According to RPBE//rev-vdW-DF2, the reaction HCOOH* → COOH* + H* on Rh(111) precovered with 1.3 acac per nm² (1.57 nm² cell, acac: acetylacetonate) (remark: the clean surface's value is doubtful; the clean surface's cell may differ in width) has a change in apparent activation energy relative to the clean surface, both measured from the gas phase of 0.21 eV.
At the r2SCAN+rVV10//rev-vdW-DF2 level, the reaction CoCp(CO)2* → CoCp(CO)* + CO* on Co/Si-terminated CoSi(100) precovered with 6.4 Cl per nm² (1.56 nm² cell) (remark: the same calculation in rev-vdW-DF2 missed its lab check on clean surfaces' barriers; the barrier may be too high, as the path starts above the reactants' lowest state; the slab's lower magnetic state isn't used) shows a change in apparent activation energy relative to the clean surface, both measured from the gas phase of 1.54 eV.
According to RPBE//rev-vdW-DF2, the reaction Mo(C6H6)(CO)3* + O* → Mo(cyclo[CCHCHCHCHCH])(CO)3* + OH* on Mo(110) precovered with 9.1 O per nm² (1.75 nm² cell) (remark: the barrier may be far too high, as the path may not begin at the reactant's lowest pose; the clean surface's cell may differ in width; it binds differently on the clean surface) has a change in apparent activation energy relative to the clean surface, both measured from the gas phase of 2.17 eV.
At the optB88-vdW//rev-vdW-DF2 level, the reaction Ru(C2H5)Cp(CO)2* → Ru(C2H4)Cp(CO)2* + H* on Ru(10-15) precovered with 8.9 O per nm² (1.69 nm² cell) (remark: the same calculation in rev-vdW-DF2 missed its lab check on clean surfaces' barriers; the layer has a lower arrangement that the search missed; the layer rearranges into a higher form than its reference, and a lower one may exist; the search may have missed a lower arrangement of the layer; it binds differently on the clean surface; further bonds break past the saddle) shows a change in apparent activation energy relative to the clean surface, both measured from the gas phase of 1.56 eV.
According to optB88-vdW//rev-vdW-DF2, dissociation of adsorbed H2 into 2 adsorbed H atoms on Ir(211) at a F precoverage of 14.6 nm⁻² (1.09 nm² cell) (remark: the same calculation in rev-vdW-DF2 missed its lab check on clean surfaces' barriers; the layer has a lower arrangement that the search missed; the layer rearranges into a higher form than its reference, and a lower one may exist; getting through the layer probably has a higher barrier; the clean surface's value is doubtful; it binds differently on the clean surface) has a change in apparent activation energy relative to the clean surface, both measured from the gas phase of 0.20 eV.
According to rev-vdW-DF2, the dissociation of adsorbed Si2Cl6 into adsorbed SiCl2SiCl3 and adsorbed Cl on the Si-terminated (011) surface of IrSi (b < a < c setting) precovered with 7.6 Si per nm² (1.57 nm² cell) (remark: this method missed its lab check on clean surfaces' barriers; it binds differently on the clean surface) has a change in apparent activation energy relative to the clean surface, both measured from the gas phase of -0.52 eV.
According to r2SCAN+rVV10//rev-vdW-DF2, the reaction SiH3CH3* → CH3* + SiH3* on Ni-terminated δ-Ni2Si(100) (axes b < a < c) precovered with 5.7 CO per nm² (1.05 nm² cell) (remark: the same calculation in rev-vdW-DF2 missed its lab check on clean surfaces' barriers; the layer rearranges into a higher form than its reference, and a lower one may exist; only an estimate, as no saddle converged; the clean surface's value is doubtful) has a change in apparent activation energy relative to the clean surface, both measured from the gas phase of 1.38 eV.
According to optB88-vdW//rev-vdW-DF2, the reaction Ti(N(CH3)2)2Cl2* → Ti(N(CH3)2)Cl2* + N(CH3)2* on Al-terminated γ-TiAl(110) precovered with 7.3 Cl per nm² (1.37 nm² cell) (remark: the same calculation in rev-vdW-DF2 missed its lab check on clean surfaces' barriers; the layer has a lower arrangement that the search missed; the surface itself rearranges; counts from the reactant's rearranged layer; the top may be too high, as its layer is in a higher form than the reactant's; the search may have missed a lower arrangement of the layer; may include a further rebuilding of the surface; the layer is metastable; it binds differently on the clean surface) has a change in apparent activation energy relative to the clean surface, both measured from the gas phase of 1.60 eV.
According to optB88-vdW//rev-vdW-DF2, iodine loss from adsorbed SiH2I2 (SiH2I2* → SiH2I* + I*) on the Si-terminated C54-TiSi2(111) slab carrying 1.7 preadsorbed C6H6/nm² (1.82 nm² cell) (remark: the same calculation in rev-vdW-DF2 missed its lab check on clean surfaces' barriers; the saddle has no imaginary mode on a rigid slab; the clean surface was searched harder than the layer; the clean surface's value is doubtful; the clean surface's cell may differ in width) has a change in apparent activation energy relative to the clean surface, both measured from the gas phase of -1.17 eV.
According to optB88-vdW//rev-vdW-DF2, the reaction W(cyclo[CCHCHCHCHCH])* → W* + cyclo[CCHCHCHCHCH]* on Si-terminated tetragonal WSi2(112) precovered with 14.5 Si per nm² (1.24 nm² cell) (remark: the same calculation in rev-vdW-DF2 missed its lab check on clean surfaces' barriers; the search may have missed a lower arrangement of the layer; the clean surface's value is doubtful) has a change in apparent activation energy relative to the clean surface, both measured from the gas phase of 0.06 eV.
According to rev-vdW-DF2, the reaction Ni(dmap)2* → Ni(CH3N(CH3)CHCH(CH3)O)(dmap)* + H* on Ni/Si-terminated NiSi(111) precovered with 2.6 N(CH3)2 per nm² (1.54 nm² cell, dmap: 1-dimethylamino-2-propoxide) (remark: this method missed its lab check on clean surfaces' barriers; the layer rearranges into a higher form than its reference, and a lower one may exist; the clean surface was searched harder than the layer) has a change in apparent activation energy relative to the clean surface, both measured from the gas phase of 2.11 eV.
According to optB88-vdW//rev-vdW-DF2, the reaction Si3H8* → SiH3SiH2SiH2* + H* on Si-terminated CoSi2(111) precovered with 3.4 acac per nm² (1.49 nm² cell, acac: acetylacetonate) (remark: the same calculation in rev-vdW-DF2 missed its lab check on clean surfaces' barriers; the layer has a lower arrangement that the search missed; the clean surface's cell may differ in width; the clean surface's value is doubtful; it binds differently on the clean surface) has a change in apparent activation energy relative to the clean surface, both measured from the gas phase of 1.22 eV.
According to rev-vdW-DF2, the reaction SiH3CH3* → CH3* + SiH3* on Ru/Si-terminated CsCl-type RuSi(110) precovered with 13.4 O per nm² (0.97 nm² cell) (remark: this method missed its lab check on clean surfaces' barriers; the layer has a lower arrangement that the search missed; the surface itself rearranges; counts from the reactant's rearranged layer; the top may be too high, as its layer is in a higher form than the reactant's; may include a further rebuilding of the surface; it binds differently on the clean surface) has a change in apparent activation energy relative to the clean surface, both measured from the gas phase of 3.82 eV.
At the RPBE//rev-vdW-DF2 level, the reaction SiCl4* → SiCl3* + Cl* on Si-terminated Mo3Si(110) precovered with 7.4 Cl per nm² (1.35 nm² cell) (remark: the layer rearranges into a higher form than its reference, and a lower one may exist; the clean surface's value is doubtful) shows a change in apparent activation energy relative to the clean surface, both measured from the gas phase of 2.14 eV.
According to r2SCAN+rVV10//rev-vdW-DF2, the reaction NbCl5* → NbCl4* + Cl* on Si-terminated NbSi2(10-12) precovered with 7.8 Cl per nm² (1.53 nm² cell) (remark: the same calculation in rev-vdW-DF2 missed its lab check on clean surfaces' barriers; the layer has a lower arrangement that the search missed; the saddle has no imaginary mode on a rigid slab; the surface itself rearranges; the layer rearranges into a higher form than its reference, and a lower one may exist; it binds differently on the clean surface) has a change in apparent activation energy relative to the clean surface, both measured from the gas phase of 4.60 eV.
At the optB88-vdW//rev-vdW-DF2 level, H elimination from adsorbed SiH2I2 to adsorbed SiHI2 on Si-terminated PtSi(011) (lattice axes b < a < c) carrying 6.3 I/nm² (1.58 nm² cell) (remark: the same calculation in rev-vdW-DF2 missed its lab check on clean surfaces' barriers; it binds differently on the clean surface) shows a change in apparent activation energy relative to the clean surface, both measured from the gas phase of 1.73 eV.